Formula & Symmetry & System & Theory & Remark & Result \\
\hline
B2 TiRu & - & Y dopant on a Ru site (YRu), substitution level 1/16 & HSE12 & - & electronic density of states near the Fermi level (within about 0.4 eV) 0.288 states/eV per atom \\
Pb$_2$Sn$_4$S$_3$Se$_3$ & #164 & - & HSE12 & - & calculated direct gap E$_g$,dir 0.159 eV \\
Nb8Ge & Fmmm & - & DFT (PBEsol) & - & atomic volume 17.2 A^3/atom \\
Cs$_2$CaSe$_2$ & #15 & neutral vacant Cs site (VCs), supercell size: 30 atoms, reference: pure elements & N12 & doubtful: it includes the strain energy of another functional's geometry & formation enthalpy 2.49 eV \\
Ta4IrRhNi16 & P-1 & - & DFT (PBEsol) & - & atomic volume 11.9 A^3/atom \\
Ti$_4$NbAl$_5$ & #8 & neutral vacant Ti site (VTi) (next to 9 Al and 3 Ti), supercell size: 30 atoms, reference: pure elements & r2SCAN meta-GGA & - & formation enthalpy 2.07 eV \\
hexagonal close-packed Y & - & - & DFT (PBEsol) & - & electronic density of states near the Fermi level (within about 0.4 eV) 1.666 states/eV per atom \\
Mg2Pd3Sn2 & R3m & (11-20) surface, 4.5 Å film & HSE06 hybrid DFT & - & calculated band gap 0.00 eV \\
ordered Mg$_{0.2}$Zn$_{0.8}$Te & #119 & Ga dopant on a Zn site (GaZn) (site 1 of 2), substitution level 1/12 & r2SCAN meta-GGA & - & calculated maximum bandgap in the neighbourhood of the Fermi energy 1.370 eV; calculated E$_{LUMO}$ − E$_{HOMO}$ 0.000 eV \\
YScN$_2$ & #10 & C dopant on a N site (CN) (site 2 of 4), substitution level 1/12 & MACE-MPA-0 (machine-learned potential) & - & energy of substitution 3.35 eV \\
AuCu$_2$(110) slab & #139 & thickness t = 4.3 Å & WC & - & work function 5.21 eV \\
IrZnIn$_2$(0001) slab & #194 & thickness t = 8.6 Å & BEEF-vdW & doubtful: it includes the strain energy of another functional's geometry & surface formation energy 0.78 J m⁻² \\